Computed values

| compound | space group | method | remark | result |
|---|---|---|---|---|
| Y<sub>2</sub>ScAu<sub>3</sub>O<sub>6</sub> | No. 12 | r²SCAN | doubtful | m<sub>e</sub>* 0.43 m₀ |
| Na<sub>2</sub>CdSiSe<sub>2</sub>Te<sub>2</sub> | No. 5 | GGA-PBEsol | - | ⟨d⟩ from the Na site to its 4 NNs 3.101 Å |